DFT results

r²SCAN predicts that oxygen-vacancy–hydrogen complex near the interface of an amorphous Al₂O₃ film on amorphous InGa₃Zn₂O₈ (4.9 Å deep in a-InGa₃Zn₂O₈, measured from interface 1) (remark: one site in one model; a metastable level in HSE06; the glass itself may hold the carrier; the passivant doesn't stay bonded at the defect; the same calculation in HSE06 missed its lab check) has a transition level above valence band of amorphous InGa3Zn2O8 (+2/+1) of 1.44 eV. HSE gives interstitial H near the interface of amorphous HfO2 on amorphous InGa3Zn2O8 (1.2 Å into the amorphous InGa3Zn2O8 from interface 2, bonded to 1 O at charge +1, bonded to 2 Zn at charge -1) (remark: one site in one model; one charge is only metastable; the glass itself may hold the carrier; not converged with the cell's size; this method missed its lab check) a transition level above valence band of amorphous InGa3Zn2O8 (+1/-1) of 3.45 eV, a transition level below conduction band of amorphous InGa3Zn2O8 (+1/-1) of -0.59 eV, a transition level above valence band of amorphous HfO2 (+1/-1) of 3.35 eV and a transition level below conduction band of amorphous HfO2 (+1/-1) of 2.21 eV.